Calculated properties

Task: estimate the r2SCAN+rVV10 result for an unsupported (101) nanosheet comprising 7 cationic layers of orthorhombic Pbcn-HfO₂ (Miller indices referred to a 4.9 × 5.7 × 5.2 Å cell, clean surface) (remark: not checked against measurements).
Answer: vertical distance from cation layer 1 to cation layer 2, counted from the face where the vacuum level is higher 1.217 Å, vertical distance from cation layer 2 to cation layer 3, counted from the face where the vacuum level is higher 2.069 Å, vertical distance from cation layer 3 to cation layer 4, counted from the face where the vacuum level is higher 1.717 Å, vertical distance from cation layer 4 to cation layer 5, counted from the face where the vacuum level is higher 1.759 Å, vertical distance from cation layer 5 to cation layer 6, counted from the face where the vacuum level is higher 1.981 Å and vertical distance from cation layer 6 to cation layer 7, counted from the face where the vacuum level is higher 1.410 Å

Task: estimate the r2SCAN+rVV10 result for a freestanding (001)-oriented tetragonal ZrO₂ (P42/nmc) thin film with a thickness of 12 cation layers (Miller indices referred to a 3.6 × 3.6 × 5.2 Å cell, clean surface) (remark: not checked against measurements).
Answer: cation interlayer distance d_1,2, counted from the surface and averaged over the two sides of the slab 2.647 Å, cation interlayer distance d_2,3, counted from the surface and averaged over the two sides of the slab 2.627 Å, cation interlayer distance d_3,4, counted from the surface and averaged over the two sides of the slab 2.613 Å, cation interlayer distance d_4,5, counted from the surface and averaged over the two sides of the slab 2.610 Å, cation interlayer distance d_5,6, counted from the surface and averaged over the two sides of the slab 2.607 Å and cation interlayer distance d_6,7, counted from the surface and averaged over the two sides of the slab 2.608 Å

Q: What does r2SCAN+rVV10 give for a free-standing (-101) film of 6 cation layers cut from monoclinic (P21/c) Hf0.5Zr0.5O2 (Hf and Zr in alternate planes, bare) (remark: not checked against measurements)?
A: The cation interlayer distance d_1,2, counted from the surface and averaged over the two sides of the slab is 1.732 Å, the cation interlayer distance d_2,3, counted from the surface and averaged over the two sides of the slab is 1.812 Å and the cation interlayer distance d_3,4, counted from the surface and averaged over the two sides of the slab is 2.048 Å.